First-principles data

- amorphous SiO2 with 4.1 OH per nm², reaction RuCpEt(CO)2 → Ru(C5H5)Et(CO)* + CO (RuCpEt(CO)2 = dicarbonyl(cyclopentadienyl)(ethyl)ruthenium) at a full inhibitor layer of (dimethylamino)trimethylsilane (bound by SiMe3(NMe2) + H* → SiC3H9* + C2H7N; 2.8 per nm²), less one molecule per cell,, 1.45 nm² cell, gas at 10 Pa: transition-state theory on optB88-vdW//r2SCAN+rVV10 (remark: not checked against measurements; one patch of a glass that a learned potential made; the slab has a lower form; with estimated vibrations) base-10 logarithm of the unimolecular rate constant from the adsorbed state in s⁻¹ at 250 °C -8.6
- amorphous Si3N4 with 4.3 NH2 and 4.3 NH per nm², reaction N-H* + MoO2Cl2 → N-MoO2Cl* + HCl at a full inhibitor layer of benzotriazole (bound by benzotriazole + NH2* → C6H4N3* + NH3; 3.4 per nm²), 1.16 nm² cell, gas at 10 Pa: transition-state theory on ωB97M-V//r2SCAN+rVV10 (remark: not checked against measurements; a higher saddle may lie on the way; an unconfirmed saddle; its edge-sharing tetrahedra may be unusually reactive; one patch of a glass that a learned potential made; the slab has a lower form; with estimated vibrations) base-10 logarithm of the unimolecular rate constant from the adsorbed state in s⁻¹ at 400 °C -1.5
- bare Ru(0001), reaction triazole → C2H3N3* (with its ring open; triazole = 1,2,4-triazole), 1.01 nm² cell, gas at 10 Pa: transition-state theory on rev-vdW-DF2//r2SCAN+rVV10 (remark: this method missed its lab check on sticking probabilities; with estimated vibrations) base-10 logarithm of the unimolecular rate constant from the adsorbed state in s⁻¹ at 250 °C 9.5
- non-crystalline HfO2 with 6.7 surface OH groups per square nanometer, reaction Hf(NMe2)4 → HfC8H24N4(H)* (in which the surface's O-H bond parts, with what it took from the surface in brackets; Hf(NMe2)4 = tetrakis(dimethylamido)hafnium) at a full inhibitor layer of (dimethylamino)trimethylsilane (bound by SiMe3(NMe2) + H* → SiC3H9* + C2H7N; 2.5 per nm²), less one molecule per cell,, 1.19 nm² cell, gas at 10 Pa: transition-state theory on HSE06-D3(BJ)//r2SCAN+rVV10 (remark: not checked against measurements; from a constrained structure, not a true saddle; one patch of a glass that a learned potential made; with estimated vibrations) base-10 logarithm of the unimolecular rate constant from the adsorbed state in s⁻¹ at 250 °C 7.1
- non-crystalline Al2O3 with 7.2 surface OH groups per square nanometer, reaction SiMe3(NEt2) → SiMe3* + NEt2* (SiMe3(NEt2) = (diethylamino)trimethylsilane), 1.11 nm² cell, gas at 10 Pa: transition-state theory on HSE06-D3(BJ)//r2SCAN+rVV10 (remark: r2SCAN+rVV10 missed its lab check on sticking probabilities; one patch of a glass that a learned potential made; the slab has a lower form; with estimated vibrations) base-10 logarithm of the unimolecular rate constant from the adsorbed state in s⁻¹ at 250 °C -4.8
- clean W(110) surface, reaction HfCp(OMe)3 → Hf(C5H5)(OMe)2* + OMe* (HfCp(OMe)3 = (cyclopentadienyl)trimethoxohafnium), 1.13 nm² cell, gas at 10 Pa: transition-state theory on rev-vdW-DF2//r2SCAN+rVV10 (remark: this method missed its lab check on sticking probabilities) base-10 logarithm of the unimolecular rate constant from the adsorbed state in s⁻¹ at 250 °C 8.0
- bare Mo(110), reaction [C6H5N]H* + SiH3(NiPr2) → [C6H5N]SiH3* + HNiPr2 (SiH3(NiPr2) = (diisopropylamino)silane) at a full inhibitor layer of aniline (bound by aniline → C6H6N* + ½ H2; 2.6 per nm²), 1.54 nm² cell, gas at 10 Pa: transition-state theory on optB88-vdW//r2SCAN+rVV10 (remark: not checked against measurements; an unconfirmed saddle; with estimated vibrations) base-10 logarithm of the unimolecular rate constant from the adsorbed state in s⁻¹ at 250 °C -5.0
- Cu2O(100) with 5.6 bridging OH per nm² (a model of copper's native oxide), reaction O-[C4H12NSi]* + MoCl5 → O-MoCl4* + [C4H12NSi]Cl at a full inhibitor layer of bis(dimethylamino)dimethylsilane (bound by SiMe2(NMe2)2 + H* → SiC4H12N* + C2H7N; 1.4 per nm²), less one molecule per cell,, 1.43 nm² cell, gas at 10 Pa: transition-state theory on optB88-vdW//r2SCAN+rVV10 (remark: not checked against measurements; with estimated vibrations) base-10 logarithm of the unimolecular rate constant from the adsorbed state in s⁻¹ at 400 °C -8.2
- non-crystalline Ta2O5 with 4.7 surface OH groups per square nanometer, reaction O-H* + MoOCl4 → O-MoCl4(OH)*, 1.27 nm² cell, gas at 10 Pa: transition-state theory on optB88-vdW//r2SCAN+rVV10 (remark: r2SCAN+rVV10 missed its lab check on sticking probabilities; includes a surface proton's move; one patch of a glass that a learned potential made; the slab has a lower form; with estimated vibrations) base-10 logarithm of the unimolecular rate constant from the adsorbed state in s⁻¹ at 250 °C 5.8
- hydroxylated m-ZrO2(-111), bridging OH coverage 4.5 nm⁻², reaction O-H* + MoCl5 → O-MoCl4* + HCl at a full inhibitor layer of butylphosphonic acid (bound by BuPO3H2 + OH* → PC4H10O3* + H2O; 4.5 per nm²), less one molecule per cell,, 1.33 nm² cell, gas at 10 Pa: transition-state theory on HSE06-D3(BJ)//r2SCAN+rVV10 (remark: not checked against measurements; an unconfirmed saddle; the reference layer relaxed to a lower form; with estimated vibrations) base-10 logarithm of the unimolecular rate constant from the adsorbed state in s⁻¹ at 400 °C 1.8
- amorphous WO3 surface bearing 4.1 OH groups per square nanometer, a model of the native oxide on W metal, reaction O-H* + HfCpCl3 → O-HfCl3* + CpH (HfCpCl3 = trichloro(cyclopentadienyl)hafnium), 1.46 nm² cell, gas at 10 Pa: transition-state theory on rev-vdW-DF2//r2SCAN+rVV10 (remark: this method missed its lab check on sticking probabilities; one patch of a glass that a learned potential made; with estimated vibrations) base-10 logarithm of the unimolecular rate constant from the adsorbed state in s⁻¹ at 250 °C 5.0
- clean Cu(111) surface, reaction HfCp(NMe2)3 → Hf(C5H5)(NMe2)2* + NMe2* (HfCp(NMe2)3 = (cyclopentadienyl)tris(dimethylamido)hafnium) at a full inhibitor layer of hexanethiol (bound by HexSH → C6H13S* + ½ H2; 6.1 per nm²), less one molecule per cell,, 1.48 nm² cell, gas at 10 Pa: transition-state theory on optB88-vdW//r2SCAN+rVV10 (remark: not checked against measurements; a lower path may exist; a surface atom is drawn up, over an unknown barrier; from a constrained structure, not a true saddle; the inhibitors move aside, over an unknown barrier; with estimated vibrations) base-10 logarithm of the unimolecular rate constant from the adsorbed state in s⁻¹ at 250 °C -65.2